- BiSbO2Br2, two-dimensional structure: rSCAN (remark: doubtful: it includes the strain energy of another functional's geometry) mixing enthalpy ΔH_mix with respect to BiOBr and SbOBr in the same 2D structure -20.28 meV per atom